DFT results

[r2SCAN with HSE06 band edges] Ga5P3Se3 (Pmm2), selenium-on-phosphorus antisite defect (Se_P), site 2g at 0 0.17 0.25, in the growth that favours it most (remark: further charges may be stable): defect formation energy at mid-gap = 0.79 eV
[r2SCAN with HSE06 band edges] alpha-zinc sulfate, oxygen self-interstitial (O_i) (remark: By its imaginary polar vibration the perfect crystal would distort at 0 K, and these numbers are for the undistorted form): N_unpaired (q = +2) = 0.00, N_unpaired (q = +1) = 1, N_unpaired (q = 0) = 0.00, N_unpaired (q = -2) = 0.00